Computed values

1. HfZrAl in #194: WC density of states N(E) averaged over approximately EF ± 0.2 eV 0.917 states/eV per atom
2. LaCuAs2 in #166, lattice parameters set to LaIrAs2 values: DFT (PBEsol) density of states N(E) averaged over approximately EF ± 0.2 eV 0.900 states/eV per atom, ⟨vF⟩ 4.547 10⁵ m/s, free-carrier plasma energy averaged over all directions 5.504 eV, ωp (basal plane) 5.830 eV, c-axis Drude plasma frequency 4.786 eV, ρ × λ (directional average) 8.725 10⁻¹⁶ Ω m²
3. Cu7In in #225: DFT-LDA density of states N(E) averaged over approximately EF ± 0.2 eV 0.232 states/eV per atom
4. MoIrCuAl3 in #10: DFT (PBEsol) density of states N(E) averaged over approximately EF ± 0.2 eV 0.609 states/eV per atom, shear modulus (VRH average) 48.57 GPa, VRH-averaged elastic modulus E 129.3 GPa, free-carrier plasma energy averaged over all directions 4.127 eV, ρ × λ (directional average) 13.80 10⁻¹⁶ Ω m², polycrystalline Poisson's ratio ν (Hill average) 0.332
5. Mn4Pd4Ge in #139, lattice parameters set to Ag4Pd4Ge values: r2SCAN+rVV10 density of states N(E) averaged over approximately EF ± 0.2 eV 0.460 states/eV per atom, spin polarization near the Fermi level -26.94 %, maximum local spin moment 4.212 Bohr magnetons
6. PdNiSi4 in #166: TPSS density of states N(E) averaged over approximately EF ± 0.2 eV 0.342 states/eV per atom
7. HRhTe2 in Pmn21: HSE06+D3(BJ) density of states N(E) averaged over approximately EF ± 0.2 eV 0.078 states/eV per atom, shear modulus (VRH average) 30.99 GPa, VRH-averaged elastic modulus E 73.59 GPa, polycrystalline Poisson's ratio ν (Hill average) 0.187
8. In4BAs5 in R3m: DFT-LDA density of states N(E) averaged over approximately EF ± 0.2 eV 0.051 states/eV per atom
9. Sc3W2Se in #71: DFT (PBEsol) density of states N(E) averaged over approximately EF ± 0.2 eV 1.141 states/eV per atom
10. Ru2PtAl3 in #65, under 1.5 GPa pressure: DFT (PBEsol) density of states N(E) averaged over approximately EF ± 0.2 eV 0.269 states/eV per atom
11. Ti2CoAl3 in R-3m, on the lattice of Ti2AgAl3: DFT-LDA density of states N(E) averaged over approximately EF ± 0.2 eV 1.199 states/eV per atom
12. TiIr in P4/mmm: hybrid DFT (HSE06) density of states N(E) averaged over approximately EF ± 0.2 eV 0.581 states/eV per atom, ⟨vF⟩ 5.793 10⁵ m/s, total energy with respect to the Cmmm structure 55.21 meV per atom
13. ScPd2InGa2 in P-3m1: DFT (r2SCAN) density of states N(E) averaged over approximately EF ± 0.2 eV 0.468 states/eV per atom
14. Ag2Ni3Sn2 in R-3m: vdW-DF3-opt2 density of states N(E) averaged over approximately EF ± 0.2 eV 0.479 states/eV per atom
15. epsilon-TiO: HSE12 density of states N(E) averaged over approximately EF ± 0.2 eV 0.047 states/eV per atom
16. BaPdHgGa in #160: DFT (PBEsol) density of states N(E) averaged over approximately EF ± 0.2 eV 0.553 states/eV per atom, ⟨vF⟩ 5.294 10⁵ m/s
17. Ta3Mo3Ge2Si in #189: DFT-LDA density of states N(E) averaged over approximately EF ± 0.2 eV 0.352 states/eV per atom
18. LaRh2Zn4 in I4/mmm, on the lattice of LaRh2Cu4: DFT (r2SCAN) density of states N(E) averaged over approximately EF ± 0.2 eV 0.513 states/eV per atom
19. MgYAgCu in #216: DFT (PBEsol) density of states N(E) averaged over approximately EF ± 0.2 eV 0.778 states/eV per atom, ⟨vF⟩ 4.808 10⁵ m/s, shear modulus (VRH average) 20.52 GPa, VRH-averaged elastic modulus E 56.47 GPa, single-crystal elastic constant C11 101.1 GPa, single-crystal elastic constant C12 63.31 GPa
20. AgCu2AsTe4 in I-42m, -1.6% biaxial strain in the (001) plane: DFT (r2SCAN) density of states N(E) averaged over approximately EF ± 0.2 eV 0.226 states/eV per atom, strain energy per atom 2.659 meV per atom, average in-plane stress (σxx + σyy)/2 (tensile > 0) -0.926 GPa
21. TaVMo2 in Cmmm: DFT (r2SCAN) density of states N(E) averaged over approximately EF ± 0.2 eV 0.756 states/eV per atom, ⟨vF⟩ 5.361 10⁵ m/s, free-carrier plasma energy averaged over all directions 7.167 eV, ρ × λ (directional average) 6.555 10⁻¹⁶ Ω m²
22. HfVS2Te2 in #164: DFT-LDA density of states N(E) averaged over approximately EF ± 0.2 eV 0.694 states/eV per atom, spin polarization near the Fermi level 64.19 %, maximum local spin moment 1.305 Bohr magnetons
23. AuIn2 in #129: DFT (PBEsol) density of states N(E) averaged over approximately EF ± 0.2 eV 0.359 states/eV per atom, free-carrier plasma energy averaged over all directions 7.814 eV, ωp (basal plane) 7.870 eV, c-axis Drude plasma frequency 7.701 eV, ρ × λ (directional average) 10.02 10⁻¹⁶ Ω m², resistivity–mean free path product in the basal plane 9.961 10⁻¹⁶ Ω m²
24. NbRuCu in #194: DFT (r2SCAN) density of states N(E) averaged over approximately EF ± 0.2 eV 0.665 states/eV per atom, free-carrier plasma energy averaged over all directions 3.582 eV, ωp (basal plane) 3.470 eV, c-axis Drude plasma frequency 3.795 eV, ρ × λ (directional average) 13.81 10⁻¹⁶ Ω m², resistivity–mean free path product in the basal plane 15.40 10⁻¹⁶ Ω m²